DFT results

rev-vdW-DF2 gives the elementary step NbF₅* → NbF₄* + F* on the Si termination of NbSi₂(10-12) at 9.8 nm⁻² H precoverage (1.53 nm² cell) (remark: the layer rearranges into a higher form than its reference, and a lower one may exist) a dTS(Nb-F), breaking bond of 2.96 Å, an absolute value of the transition-state imaginary frequency, frozen slab of 51 cm⁻¹, a net atomic Bader charges summed over the adsorbate in the transition state of -1.61 e and a ΔZPE‡ (forward) of -0.01 eV.